First-principles data

Q: What does DFT (PBEsol) give for the band of the antisymmetric C-H stretch of CH3 bonded to O (6 modes per cell) at the reacting site after the step O-H* + Si(nPr)(OMe)3 → O-Si(OMe)3* + C3H8 on amorphous SiO₂ with 4.1 OH/nm² (1.5 nm² supercell) (remark: not checked against measurements; one small patch, and a learned potential made the glass; the product may have lower forms; rough, from few k-points)?
A: The in-plane IR intensity per cell (x + y) is 600 km/mol.

Task: estimate the rev-vdW-DF2 result for the band of the Si-H stretch of SiH bonded to three Si (one mode per cell) at the reacting site after the step BH3(g) → BH2* + H* (at two neighbouring top atoms (bare Si and bare Si)) on otherwise H-covered Si(111) (1.2 nm² cell) (remark: not checked against measurements; the product may have lower forms).
Answer: infrared intensity I_⊥ (per cell, field perpendicular to the surface plane) 10 km/mol